1. Bi2SSe2 (R3m): r2SCAN+D3(BJ) heat of formation -0.4 eV/atom
2. TaWSi2C4 (P3m1): r2SCAN-L heat of formation 0.1 eV/atom
3. CaVAsO6 (P312): DFT (LDA) (remark: doubtful: it includes the strain energy of another functional's geometry) heat of formation -2.5 eV/atom
4. CaCu2SiSe3Te (Ama2): rMS-RPBEl (remark: doubtful: it includes the strain energy of another functional's geometry) heat of formation -0.5 eV/atom
5. Os4Rh5 (I4/mmm): AM05 (remark: doubtful: it includes the strain energy of another functional's geometry) heat of formation 0.0 eV/atom
6. Pd4SnSb (P4mm): DFT (r2SCAN) heat of formation -0.4 eV/atom
7. Co2Pt3Ni2 (R3m): DFT (r2SCAN) (remark: doubtful: it includes the strain energy of another functional's geometry) heat of formation 0.0 eV/atom
8. MgZnSeTe (R3m): hybrid DFT (HSE06) heat of formation -0.9 eV/atom
9. 2H-WSSe: r2SCAN+rVV10 heat of formation -0.5 eV/atom
10. CoWAs2 (P6_3/mmc): DFT-PBEsol heat of formation -0.2 eV/atom
11. HgMgTe2 (P3m1): DFT-PBEsol heat of formation -0.5 eV/atom
12. K2ZrI4Br2 (I4/m): DFT (LDA) heat of formation -1.7 eV/atom
13. Co2Mn3 (C2/m): MACE-MPA-0 (machine-learned potential) (remark: not the ground state) heat of formation 0.0 eV/atom
14. CrAlF6 (R-3): DFT-PBEsol heat of formation -3.1 eV/atom
15. LiAlO2 (lithium aluminum oxide) (I-42d): RPA@r2SCAN heat of formation -3.0 eV/atom; vs experiment: LiAlO2 (phase not stated): formation enthalpy -1188.7 kJ/mol, or -3.0799 eV/atom (298 K)
16. Lu3NiGa2In3 (P-62m): PET-OMat-S (machine-learned potential) heat of formation -0.5 eV/atom
17. TaB3 (R-3m): AM05 (remark: doubtful: it includes the strain energy of another functional's geometry) heat of formation -0.5 eV/atom
18. Ta2Mo3 (I4/mmm): mBEEF heat of formation -0.2 eV/atom
19. Ca6SO2F6 (P-31m): rVV10 heat of formation -3.5 eV/atom
20. BeMn2Se2Te (P3m1): DFT-PBEsol (remark: not the ground state) heat of formation -0.2 eV/atom
21. Fe3Ni2 (P-3m1): mBEEF (remark: doubtful: it includes the strain energy of another functional's geometry) heat of formation 0.2 eV/atom
22. Pb2GeO4 (lead orthogermanate) (I4/mmm): DFT (r2SCAN) heat of formation -1.4 eV/atom
23. RuRhCo4 (C2/m): DFT (LDA) (remark: doubtful: it includes the strain energy of another functional's geometry) heat of formation 0.6 eV/atom
24. In2Al2P3Sb (Cm): PBEsol+D3 heat of formation -0.3 eV/atom
25. Cd2Sn2SiO8 (C2/m): PBEsol+D3 (remark: doubtful: it includes the strain energy of another functional's geometry) heat of formation -1.7 eV/atom
26. Cs2TiI3Cl3 (Fmm2): DFT (LDA) (remark: doubtful: it includes the strain energy of another functional's geometry) heat of formation -1.7 eV/atom
27. TiAu6Sn (C2/m): PET-OMAD-S (machine-learned potential) heat of formation -0.2 eV/atom
28. CuMn2NbO6 (R3): optPBE-vdW heat of formation -2.0 eV/atom
29. TiIrNi2Ge2 (P4mm): r2SCAN-L (remark: doubtful: it includes the strain energy of another functional's geometry) heat of formation -0.3 eV/atom
30. MgAlB4 (P6/mmm): DFT (LDA) (remark: doubtful: it includes the strain energy of another functional's geometry) heat of formation -0.2 eV/atom
31. In4AlP3SbAs (Cc), P1 order with 100% unlike pairs: PET-MAD-S 1.6 (machine-learned potential) heat of formation -0.4 eV/atom
32. NiSi2 (nickel disilicide) (C2/m): MS-B86bl (remark: doubtful: it includes the strain energy of another functional's geometry) heat of formation -0.2 eV/atom; vs experiment: NiSi2 (Fm-3m): formation enthalpy -86.5 kJ/mol (298 K)